First-principles data

Al2PAs (Pmc21) by LAK (remark: doubtful: it includes the strain energy of another functional's geometry) → formation energy per atom -0.7 eV per atom
orthorhombic TiW (#65) by rev-vdW-DF2 (remark: doubtful: it includes the strain energy of another functional's geometry) → formation energy per atom 0.0 eV per atom
Hf3Co2Si3 (Cmcm) by GGA-PBEsol → formation energy per atom -0.9 eV per atom
monoclinic ordered In₀.₆Al₀.₄P₀.₆As₀.₄ (#8) by GGA-PBEsol → formation energy per atom -0.3 eV per atom
monoclinic ordered Ga₀.₂₅Al₀.₇₅N (#8) by RPBE+D3 (remark: doubtful: it includes the strain energy of another functional's geometry) → formation energy per atom -1.1 eV per atom
tetragonal ordered Ti₀.₇₅Zr₀.₂₅O₂ (#111) by GGA-PBE → formation energy per atom -3.0 eV per atom
rock-salt ScBi by GGA-PBEsol → formation energy per atom -0.7 eV per atom
orthorhombic Ga₂AlNAs₂ (#44) by GGA-PBE (remark: doubtful: it includes the strain energy of another functional's geometry) → formation energy per atom -0.3 eV per atom